At the r²SCAN on r²SCAN+rVV10 geometries level, a surface Ga atom (bonded to 3 As, and to C of the adsorbate; 0.1 Å below the adsorbate-free surface's top heavy atom) beside reacted ZnEt2 (split into C2H5Zn (on As) and C2H5 (on Ga)) on bare (110) face of GaAs (at a coverage of 0.74/nm²) (remark: other products may be lower) shows a Bader atomic charge q(Ga) in the electronic ground state of 0.88 e and a Ga Bader charge (core-hole state, incl. hole charge) of 0.88 e.

According to r2SCAN meta-GGA, the vacancy-H pair (V_{O}–H_{i}) in beta-gallia (C2/m) (charge +1, on the O site with 3 Ga at 1.84 to 1.94 Å, atom: Ga with 1 H at 1.62 Å and 3 O at 1.84 to 1.86 Å, 1.6 Å from the defect) (remark: the H fills the vacancy) has a ground-state q_Bader(Ga) of 1.74 e and a Ga Bader charge variation ΔQ with respect to the perfect lattice of -0.17 e.

At the r2SCAN meta-GGA level, As on N's site next to O on N's site in wurtzite GaN (P63mc) (charge +1, atom: Ga with 2 N at 1.91 Å, 1 O at 2.02 Å and 1 As at 2.25 Å, 2.0 Å from the defect) shows a ground-state q_Bader(Ga) of 1.44 e and a Ga Bader charge variation ΔQ with respect to the perfect lattice of -0.17 e.

At the r²SCAN on r²SCAN+rVV10 geometries level, a surface Ga atom (bonded to 5 O; 4.4 Å below the adsorbate-free surface's top heavy atom) beside intact adsorbed AlMe2Cl on amorphous InGaZnO4 with 6.9 OH per nm² (coverage 0.86 per nm²) (remark: one small patch, and a learned potential made the glass; the surface is metastable, as it has a lower form; a bond of the surface opens) shows a Bader atomic charge q(Ga) in the electronic ground state of 1.92 e and a Ga Bader charge (core-hole state, incl. hole charge) of 2.30 e.